XeF2 adsorbed on amorphous HfO2 (F: 6.7 nm⁻²), associative (non-dissociative) adsorption at 0.84 nm⁻² by ωB97M-V//r²SCAN+rVV10 (remark: not checked against measurements; one small patch, and a learned potential made the glass; the surface is metastable, as it has a lower form; at best metastable, as a reacted form is lower in r2SCAN+rVV10) -> energy of adsorption, negative when adsorption is favorable -1.15 eV